Formula & Symmetry & Theory & Magnetic moment per atom [Bohr magnetons per atom] \\
\hline
YFeSc2O6 & Pna21 & r2SCAN+U & 0.00 \\